Crystal  Symmetry  System  Functional  Remark  Result
polar orthorhombic (Pca21) ZrO2 with Y on 6.25% of the cation sites and F on 3.12% of the anion sites  -  stress-free, one quasi-random Zr30Y2O62F2 cell, uniform polarization reversal with oxygen crossing the cation planes, through Pbcm  r²SCAN  the same calculation in r2SCAN+rVV10 missed its lab check; real films switch at far lower fields  E$_{c}$,int from the path's maximum slope, forward direction 14.3 MV/cm; intrinsic switching field from the maximum slope of the energy path, backward 14.4 MV/cm
two-atom system of uncharged Al and Tc in free space  -  energies in the center-of-mass system, classical scattering by the repulsive branch of the lowest state identified  scalar-relativistic CCSD(T)  not checked against measurements; less sure, as one determinant describes the pair poorly  diffusion cross section at 100 eV 3.66 Å²; diffusion cross section at 300 eV 2.18 Å²; diffusion cross section at 1000 eV 1.06 Å²; diffusion cross section at 3000 eV 0.507 Å²
gaseous ReOCl2  -  name: dichlorooxorhenium  B2GP-PLYP-D3(BJ)//ωB97X-D3(BJ)  not checked against measurements; a ground state's spin is unsure  IP_ad 9.10 eV
Ga3≡N• dangling bond near the SiO$_{2}$/GaN(1$\bar{1}$00) interface  -  0.8 Å into the GaN from interface 1, total charge 0, reaction: N• + H2 → N-H + H  HISS  one path at one site in one model; not checked against measurements  E$_{a}$ (forward) 0.17 eV
a-InGaZnO$_{4}$ (cooling rate 270 K/ps)  -  In atom (bonded to 5 O; to 6 O without the defect; 2.79 Å from the defect) at interstitial H (charge +1; as a hydroxyl; nearest metals Ga at 2.4 Å, In at 2.6 Å, In at 2.8 Å, Zn at 2.9 Å and Ga at 3.1 Å)  HSE06 on r2SCAN geometries  such values missed their lab check, which had only other elements; a learned potential made the glass  ¹¹⁵In NQCC (C_Q) -298 MHz
gas-phase dissociation BH(NHMe)2⁺ → BH(NHMe)⁺ + NHMe  -  -  ωB97M-V//ωB97X-D3(BJ)  not checked against measurements  ΔE$_{diss}$(0 K) 3.53 eV
Mo  Im$\bar{3}$m  randomly distributed O interstitials, concentration of 12.0 per 100 host sites, no thermal vibrations, isotropic average  LDA + Kubo-Greenwood on PBEsol geometries  not checked against measurements  ρ$_{0}$ 72.7 μΩ-cm; specific residual resistivity of the defects ρ$_{0}$/c 6.1 μΩ cm per % of sites
CoAl  Pm$\bar{3}$m  freestanding [111]-oriented nanowire, 1.26 nm in diameter,, 54 atoms per unit cell, composition Al$_{27}$Co$_{27}$  RPBE on rescaled PBEsol geometries  functionals differ widely on its moments  maximum atomic magnetic moment 0.82 μB; minimum local magnetic moment (negative if antiparallel to the largest) -0.02 μB; signed sum of atomic magnetic moments in the 54-atom cell 11.25 μB
quartz (SiO$_{2}$)  P3$_{2}$21  Hg$_{Si}$, lowest-energy configuration for each charge state  HSE06  the supercell may bias an open shell's anisotropy; it may have changed its form; not checked against measurements  thermodynamic transition level ε(-1/-2) relative to the valence band maximum under +2% biaxial strain in the (001) plane 3.681 eV
the reaction Ir(CH2CHCH)* → Ir* + CH2CHCH* on Si-terminated IrSi(011) (axes b < a < c)  -  -  harmonic transition-state theory on RPBE//rev-vdW-DF2  the surface itself rearranges  log10(k$_{1}$/s⁻¹), forward step, T = 200 °C 1.3; log10(k$_{1}$/s⁻¹), forward step, T = 300 °C 3.3; log10(k$_{1}$/s⁻¹), forward step, T = 400 °C 4.8; log10 k$_{b}$ (s⁻¹ per site, unit coverages) at 300 °C 5.9
SiH$_{3}$SiH$_{2}$SiH$_{2}$* dissociation to SiH$_{3}$SiH$_{2}$* + SiH$_{2}$* on NiSi$_{2}$(111)-Si  -  -  RPBE//rev-vdW-DF2  -  reaction barrier measured from the adsorbed reactant 0.66 eV
reaction Ir(MeCp)(chd)* → Ir(cyclo[C(CH2)CHCHCHCH])(chd)* + H* on Ir(111) precovered with 5.6 NH per nm²  -  1.61 nm² cell, chd: 1,3-cyclohexadiene  RPBE//rev-vdW-DF2  the layer has a lower arrangement that the search missed; the barrier may be too high, as the path starts above the reactants' lowest state; the search may have missed a lower arrangement of the layer  TS energy vs. gas-phase reactant 1.69 eV